First-principles data

Compound & Space group & Case & Functional & Remark & Result \\
\hline
Ba$_4$Zn$_2$In & R-3m, rhombohedral & - & MS-PBEl & - & mean density of states in a window of roughly ±0.2 eV centred on E$_F$ 0.894 states/eV per atom \\
Zr$_2$TiCu & - & (110) surface slab, about 11 Å thick, with Ag for the outermost Cu & r2SCAN & - & mean density of states in a window of roughly ±0.2 eV centred on E$_F$ 1.068 states/eV per atom \\
TaW4 & I4/m & - & r²SCAN-L & - & mean density of states in a window of roughly ±0.2 eV centred on E$_F$ 0.366 states/eV per atom \\
Ba3O2 & I41md & - & TM & - & mean density of states in a window of roughly ±0.2 eV centred on E$_F$ 0.428 states/eV per atom \\
V$_5$MoFe$_4$ & P4/mmm, tetragonal & - & r2SCAN & doubtful & mean density of states in a window of roughly ±0.2 eV centred on E$_F$ 0.696 states/eV per atom; spin polarisation near the Fermi level 18.49 %; largest atomic spin magnetic moment 2.624 μ_B \\
Sc$_2$ZrIn & - & (100) surface slab, about 13 Å thick ({110} on the underlying tetragonal axes), with Ti for the outermost Sc & LDA & - & mean density of states in a window of roughly ±0.2 eV centred on E$_F$ 1.405 states/eV per atom \\
Pt$_5$Sn & Cmmm, orthorhombic & - & TM & - & mean density of states in a window of roughly ±0.2 eV centred on E$_F$ 0.876 states/eV per atom \\
Hf5TaC6 & C2/m & (010) surface, 4.9 Å film & PBEsol & - & mean density of states in a window of roughly ±0.2 eV centred on E$_F$ 0.450 states/eV per atom \\
HfRu$_2$Ge & Fm-3m, cubic & (110)-oriented surface, 6.6 Å film & PBEsol & doubtful & mean density of states in a window of roughly ±0.2 eV centred on E$_F$ 0.716 states/eV per atom \\
Zr3Cu4Al2 & C2/m & (100) surface, 8.7 Å film & PBEsol & - & mean density of states in a window of roughly ±0.2 eV centred on E$_F$ 0.751 states/eV per atom \\
RuPtNi$_2$Al$_4$ & P4mm, tetragonal & - & r2SCAN & - & mean density of states in a window of roughly ±0.2 eV centred on E$_F$ 0.376 states/eV per atom \\
Ti$_3$Mo$_5$ & C2/m, monoclinic & (010)-oriented surface, 9.0 Å film & PBEsol & - & mean density of states in a window of roughly ±0.2 eV centred on E$_F$ 1.084 states/eV per atom \\